Calculated properties

At the PBEsol, from the optical spectrum level, KThSe4 [Cmmm] (wavelength: 633, thickness: 10) shows a free-carrier plasma frequency ω_p of 4.90 eV.
According to r2SCAN, from the optical spectrum, Sr2MgCd2 [C2/m] has a free-carrier plasma frequency ω_p of 4.18 eV.